| formula | space group | case | functional | remark | result |
|---|---|---|---|---|---|
| RuCoNiAl | - | (100) slab, thickness ≈ 7 Å, Ti substituted for the outermost Al | r2SCAN | - | average DOS within approximately ±0.2 eV of the Fermi level 0.847 states/eV per atom; DOS spin polarization near E_F -42.78 %; largest single-site spin moment (m_max) 1.935 μB |
| Sr3Si5 | P31m | neutral H interstitial, 24-atom cell | PBEsol | - | average DOS within approximately ±0.4 eV of the Fermi level 0.318 states/eV per atom |
| YP5 | P2_1/m, no. 11 | calcium at the yttrium position (CaY), substituted fraction x = 1/6 | r²SCAN+SOC | - | substitutional energy 1.44 eV |
| Ba4Ga3Ge | Pmm2, no. 25 | neutral gallium vacancy (VGa) (site 2 of 3), 32-site supercell | r2SCAN | - | average DOS within approximately ±0.4 eV of the Fermi level 0.809 states/eV per atom |
| half-Heusler TaCoSn(110) surface | - | 6.2-Å-thick slab | r2SCAN | - | γ_surf 2.42 J/m2 |
| WMo3P6SbAs | Cm, no. 8 | - | PBEsol | - | mean atomic volume 15.5 Å³ per atom |
| CsSnFBr2 | P2_1/m, no. 11 | - | HISS+SOC | - | calculated minimum direct band gap 3.943 eV |
| MgZrPd | P31m, no. 157 | neutral antisite palladium on the magnesium sublattice (PdMg), 27-atom simulation cell, with respect to the elemental phases | r2SCAN | - | energy of formation -0.80 eV |
| L12 TaCo3 | Pm-3m | - | MS1 | - | average DOS within approximately ±0.4 eV of the Fermi level 0.612 states/eV per atom |
| ilmenite-type NaMnCl3(10-11) surface | - | 10.8-Å-thick slab | HSE12s | - | net magnetization 1.00 μB per atom |
| LiHSe | Cc | neutral H vacancy, 72-atom cell | r2SCAN | - | cell spin magnetic moment 1 μB; largest single-site spin moment (m_max) 0.550 μB |
| InGaAl4Se6 | Cm, no. 8 | - | r²SCAN+D3(BJ) | - | mean atomic volume 25.9 Å³ per atom |
| Ta5VN10 | Amm2, no. 38 | - | r2SCAN | doubtful: the cell and its end members may not have kept one structure | E_mix (ref. Ta3N5 and V3N5, both Cmcm) 38.86 meV per atom |
| Pd8BiP3 | Cm, no. 8 | - | r2SCAN | - | average distance from P to its 6 nearest neighbors 2.419 angstrom; average distance from Bi to its 6 nearest neighbors 2.820 angstrom |
| Au5SiSb | P4/mmm | In substituting for Au (12-fold site), 1 in 20 | r2SCAN | - | a 4.370 angstrom; c lattice constant 6.987 angstrom; mean dopant-site bond length (CN = 12) 3.071 angstrom; volume change per atom 1.429 % |
| PbSnSeTe | P2/m, no. 10 | neutral antisite lead on the tin sublattice (PbSn), 32-atom simulation cell, with respect to the elemental phases | OFR2 | doubtful: it includes the strain energy of another functional's geometry | energy of formation -0.58 eV |
| YScAgCu(110) surface | F-43m, no. 216 | 9.7-Å-thick slab | HSE12 | - | E_vac − E_F 3.47 eV |
| GeSi5 | P2_1/m, no. 11 | - | HSE06 | - | minimum pair distance r_min (H atoms omitted) 2.348 angstrom |
| In3S4 | I4_1/amd, no. 141 | zirconium at the indium position (ZrIn) (6-fold site), substituted fraction x = 1/12 | PBEsol | - | substitutional energy -2.27 eV |
| Y4CoGa3 | Pmm2 | neutral Ga vacancy (site 1 of 3), 32-atom cell | HSE06 | - | average DOS within approximately ±0.4 eV of the Fermi level 0.670 states/eV per atom |
| cubic Laves phase YbIr2 | - | - | LAK | - | average DOS within approximately ±0.4 eV of the Fermi level 0.780 states/eV per atom |
| TaRh5Ga4 | P4/mmm | neutral Ta-on-Ga antisite (site 1 of 2), 40-atom cell | r2SCAN | - | average outward relaxation of the first-neighbor shell around the defect 0.035 angstrom; greatest distance moved by any host atom 0.096 angstrom |
| CaPtAs | P-6m2 | (11-20) surface, 6.3 Å film | r²SCAN+SOC | - | average DOS within approximately ±0.2 eV of the Fermi level 0.330 states/eV per atom |
| Sr2SnS3(001) surface | C2/c, no. 15 | 15.9-Å-thick slab | HSE06 | - | γ_surf 0.38 J/m2 |